hexagonal La2O3 [P-3m1], Cu on La's site
functional: DFT (r2SCAN)
nearest-neighbour Cu–O distance, charge state -4: 2.20 Å
Δr(Cu) from the lattice site, q = -4: 1.70 Å

ZrSiO4 (zirconium silicate) [I41/amd], copper incorporated on the zirconium sublattice
functional: hybrid DFT (HSE06)
nearest-neighbour Cu–O distance, charge state +1: 1.91 Å
Δr(Cu) from the lattice site, q = +1: 0.46 Å
nearest-neighbour Cu–O distance, charge state -1: 1.98 Å
Δr(Cu) from the lattice site, q = -1: 0.42 Å
nearest-neighbour Cu–O distance, charge state -2: 2.07 Å
Δr(Cu) from the lattice site, q = -2: 0.12 Å

rutile TiO2 [P42/mnm], Cu on Ti's site
functional: hybrid DFT (HSE06)
remark: this charge state isn't settled
nearest-neighbour Cu–O distance, charge state +1: 1.92 Å
Δr(Cu) from the lattice site, q = +1: 0.20 Å